Computed values

## cubic yttrium oxide (Ia-3, no. 206), (F_O + N_O) complex, charge -1, spin 1/2, about C1 symmetry, nucleus: Y with 5 O at 2.22 to 2.35 Å and 1 F at 2.43 Å, 4.02 Å from the atom with the most spin
r2SCAN on HSE06 geometries results
remark: this charge is never the stable one
net spin on the atom (in its Voronoi cell): 0.130 electrons